First-principles data

compound & symmetry & system & method & remark & formation energy [eV] \\
\hline
trigonal WNbSSe₃ & #156 & Se_S⁰, 24-atom cell, from the pure elements & PBE+D3(BJ) & - & 0.46 \\
trigonal ordered W₀.₅Mo₀.₅Se₀.₅Te₁.₅ & #156 & Se_W⁰, 24-atom cell, from the pure elements & MACE-MPA-0 (machine-learned potential) & doubtful: it includes the strain energy of another functional's geometry & 2.41 \\
W2MoCrN4 & Cm & neutral N vacancy (next to 3 Cr and 3 W), 24-atom cell, from the pure elements & RPBE & doubtful: it includes the strain energy of another functional's geometry & 0.17 \\
trigonal ordered Ge₀.₅SiSn₀.₅C & #156 & V_Ge⁰, 24-atom cell, from the pure elements & MACE-MPA-0 (machine-learned potential) & - & -0.03 \\